1. thallium calcium scandium bromide (TlCa2ScBr8) in P2/m: r²SCAN+rVV10 field gradient Vzz (Tl) 8.85 ×10²¹ V/m², field gradient's asymmetry (Tl) 0.66, field gradient Vzz (Ca) -0.95 ×10²¹ V/m², field gradient's asymmetry (Ca) 0.84, quadrupole coupling size (Ca) 0.933 MHz, highest NQR line (Ca) 0.185 MHz
2. intermetallic Sr3InGa3 in C2/m: r²SCAN electrons per atom (filled shells, Ga 4p) 2.7, band centre from the Fermi level (filled shells, Ga 4p) -1.68 eV
3. C10H9N3 in P-1: r²SCAN+rVV10 electron density of states mass 5.2 m_e, effective density of conduction states at 300 K 3e+20 per cm³, distance to the next conduction band 0.12 eV, hole mass 9.7 m_e, hole density of states mass 7.1 m_e, effective density of valence states at 300 K 4.7e+20 per cm³
4. Cs2Hg3Ge2S8 in P-1: r²SCAN+rVV10 bulk modulus 21 GPa
5. W2NCl9 in P21/c: r²SCAN+rVV10 formation energy -1.07 eV/atom
6. sodium platinum sulfide (NaPt2S3) in P63mc: r²SCAN cohesive energy with spin-orbit coupling 4.08 eV/atom
7. C9H8Cl3NO2 in P-1: r²SCAN+rVV10 energy above hull 244 meV/atom, cohesive energy 4.75 eV/atom, density 1.75 g/cm³
8. actinium cadmium zirconium oxide (Ac2CdZrO6) in P21/c: r²SCAN electrons per atom (filled shells, Zr 4d) 1.7, band centre from the valence band top (filled shells, Zr 4d) -2.68 eV, electrons per atom (filled shells, O 2p) 4.9, band centre from the valence band top (filled shells, O 2p) -1.73 eV
9. intermetallic AgZn6In in Pmm2: r²SCAN plasma frequency 7.60 eV, rms Fermi velocity 12.1 ×10⁵ m/s, resistivity times mean free path 11.0 ×10⁻¹⁶ Ω m², lowest plasma frequency 6.70 eV, highest plasma frequency 8.91 eV, resistivity times mean free path along best axis 8.41 ×10⁻¹⁶ Ω m²
10. cesium indium bromide (Cs4InBr6) in P4/mnc: r²SCAN+rVV10 quadrupole coupling size (In) 153 MHz, highest NQR line (In) 25.5 MHz
11. barium palladium oxide (Ba6Pd2O) in C2/c: r²SCAN density 4.32 g/cm³
12. rubidium mercury fluoride (Rb6Hg3F14) in P3: r²SCAN net spin moment (with spin-orbit coupling) 1.96 μB per formula unit
13. Ca3S2Cl2 in C2/m: r²SCAN+rVV10 energy above hull 64 meV/atom, cohesive energy 4.76 eV/atom, density 2.31 g/cm³
14. intermetallic Fr4BeBi2 in R-3m: HSE06 theoretical least direct gap 1.01 eV, theoretical band gap with spin-orbit coupling 0.50 eV, theoretical least direct gap with spin-orbit coupling 0.50 eV
15. intermetallic NbCoNiRh in Pmmm: r²SCAN elastic constant (C44) 155 GPa, elastic constant (C55) 148 GPa, elastic constant (C66) 167 GPa
16. iridium platinum germanide (IrPtGe2) in Pmc21: r²SCAN mean Bader charge (Ir) -0.63 e, mean Bader charge (Pt) -0.64 e, mean Bader charge (Ge) 0.63 e
17. intermetallic ZrNiAu in I4mm: r²SCAN electrons per atom (filled shells, Zr 4d) 3.2, band centre from the Fermi level (filled shells, Zr 4d) -2.76 eV, electrons per atom (filled shells, Ni 3d) 8.9, band centre from the Fermi level (filled shells, Ni 3d) -1.71 eV, electrons per atom (filled shells, Au 5d) 9.5, band centre from the Fermi level (filled shells, Au 5d) -5.45 eV
18. intermetallic ScCo2Ni4 in I4/mmm: r²SCAN interband ε2 (0.5 eV) 92, interband ε2 (0.75 eV) 68, interband ε2 (1 eV) 51, interband ε2 (1.25 eV) 39, interband ε2 (1.5 eV) 31, interband ε2 (2 eV) 25
19. intermetallic LaEu2Rh in Cmcm: r²SCAN resistivity times mean free path along worst axis 79.7 ×10⁻¹⁶ Ω m²
20. ordered La3GeSe0.5S1.5 in C2/m: r²SCAN+rVV10 plasma frequency 3.19 eV, rms Fermi velocity 5.72 ×10⁵ m/s, resistivity times mean free path 28.4 ×10⁻¹⁶ Ω m², lowest plasma frequency 3.13 eV, highest plasma frequency 3.25 eV, resistivity times mean free path along best axis 27.7 ×10⁻¹⁶ Ω m²
21. strontium titanium molybdenum oxide (Sr3TiMo2O9) in C2: r²SCAN+U bulk modulus 180 GPa
22. Mn2Ir5SiB2 in P4/mbm: r²SCAN formation energy -0.55 eV/atom
23. lanthanum chromium tungsten oxide (LaCrWO6) in P-31c: r²SCAN+U shear modulus 54.9 GPa, Young's modulus 147 GPa, Poisson ratio 0.34, density 6.55 g/cm³, hydrostatic bulk modulus 144 GPa, universal anisotropy index 0.89
24. strontium copper zinc silicide (Sr2Cu4ZnSi3) in P-4m2: r²SCAN bulk modulus 86 GPa